Calculated properties

Mo(110) (clean surface), C atom (bonded to 3 H and C) of intact adsorbed EtCOOH, coverage 0.89 per nm²; RPBE ΔSCF on r²SCAN+rVV10 geometries (remark: not checked against measurements); C 1s binding energy shift relative to C bonded to 3 H and C in gas-phase propionic acid, after adding the work function of the adsorbate-free surface: -1.67 eV
α-cristobalite SiO₂(101) slab with single (Q3) silanols at a coverage of 4.9 nm⁻², C atom (in a molecule with no bond to the surface; bonded to 2 O and C) of intact adsorbed tBuCOOH, coverage 0.61 per nm²; PBEsol ΔSCF on r²SCAN+rVV10 geometries (remark: not checked against measurements); core-level C 1s binding-energy shift (relative to C bonded to 2 O and C in gaseous tBuCOOH): 0.07 eV
amorphous HfO₂ with a surface OH density of 6.7 nm⁻², C atom (bonded to 3 C) of intact adsorbed benzaldehyde, coverage 0.84 per nm²; PBEsol ΔSCF on r²SCAN+rVV10 geometries (remark: not checked against measurements; one small patch, and a learned potential made the glass); core-level C 1s binding-energy shift (relative to C bonded to 3 C in gaseous benzaldehyde): -0.73 eV
amorphous Al₂O₃ with a surface OH density of 7.2 nm⁻², C atom (bonded to 3 H and B; C-B 1.61 Å) of intact adsorbed BMe3, coverage 0.90 per nm²; HSE06 ΔSCF on r²SCAN+rVV10 geometries (remark: not checked against measurements; one small patch, and a learned potential made the glass; the surface is metastable, as it has a lower form); core-level C 1s binding-energy shift (relative to C bonded to 3 H and B in gaseous BMe3): -1.79 eV
β-Si3N4(0001) with 6.0 NH2 and 6.0 NH per nm², C atom (in C5MoO5; bonded to O and Mo; C-O 1.15 Å, C-Mo 1.97 Å) of the adsorbed product of the step Mo(CO)6 → Mo(CO)5* + CO, coverage 0.67 per nm²; HSE06 ΔSCF on r²SCAN+rVV10 geometries (remark: not checked against measurements; the product may have lower forms); core-level C 1s binding-energy shift (relative to C bonded to O and Mo in gaseous hexacarbonylmolybdenum): -3.04 eV
clean NiSi(010) slab (Miller indices referred to the Pnma cell with b shortest), C atom (bonded to O and Co, and to Si of the surface) of intact adsorbed CoCp(CO)2, coverage 0.89 per nm²; r²SCAN ΔSCF on r²SCAN+rVV10 geometries (remark: not checked against measurements; the thin slab distorts; the surface is metastable, as it has a lower form; partly dissociated, with a bond stretched by over 18%; a bond of the surface opens); vacuum-referenced C 1s binding-energy shift ΔEb (adsorbate-free work function φ added) from C attached to O and Co in gaseous (η⁵-C₅H₅)Co(CO)₂: -2.61 eV; initial-state part of the C 1s shift (relative to C bonded to O and Co in gaseous CoCp(CO)2, after adding the adsorbate-free surface's work function): 0.44 eV; final-state (screening) part of the C 1s shift (relative to C bonded to O and Co in gaseous CoCp(CO)2, after adding the adsorbate-free surface's work function): -3.05 eV
bare Si(100) slab with p(2×2) dimer buckling, C atom (bonded to 3 H and Al; one of 2 alike) of intact adsorbed AlMe2Cl, coverage 0.85 per nm²; HSE06 ΔSCF on r²SCAN+rVV10 geometries (remark: not checked against measurements; partly dissociated, with a bond stretched by over 18%; at best metastable, as a reacted form is lower); C 1s CLS (reference: C bonded to 3 H and Al in AlMe2Cl gas): -1.69 eV
ruthenium (0001) bearing a complete H adlayer in the fcc positions, C atom (bonded to H and 2 N; C-N 1.32 to 1.34 Å) of intact adsorbed 1,2,4-triazole, coverage 0.99 per nm²; PBEsol ΔSCF on r²SCAN+rVV10 geometries (remark: not checked against measurements; a charge-transfer final state, so the main line may lie higher); core-level C 1s binding-energy shift (relative to C bonded to H and 2 N in gaseous triazole, 1.32 and 1.34 Å from its heavy neighbours, after adding the adsorbate-free surface's work function): -1.39 eV